DD-PBE0 on HSE06 geometries predicts that Hf-site Ni (NiHf) in monoclinic HfO₂ (charge +1, spin 1/2, about C1 symmetry, nucleus: Ni with 6 O at 1.84 to 2.06 Å, part of the defect, 1.95 Å from the atom with the most spin) (remark: transition-metal guests' couplings missed their lab check; a lower, rearranged state exists; the ground state is unsure; the orbital term is left out, and may be large) has an axial nickel-61 hyperfine coupling constant b (convention A∥ = a + 2b) of -1.19 MHz.
r2SCAN on HSE06 geometries gives Ni on Zn's site in wurtzite ZnO (P63mc) (charge +1, spin 3/2, about C3v symmetry, nucleus: Ni with 4 O at 1.86 to 1.87 Å, part of the defect and with the most spin) (remark: transition-metal guests' couplings missed their lab check; the orbital term is left out, and may be large) an axial nickel-61 hyperfine coupling constant b (convention A∥ = a + 2b) of 1.24 MHz.